We ran r²SCAN on FeVO3 (R3c) (ε_biax = -1.5% in the (0001) plane) and found that its volume is 9.8 Å³ per atom.

When CuInI4 (P2/m) (at 1.5 GPa) is calculated with PBE+D3(BJ), the computed bandgap is 0.00 eV.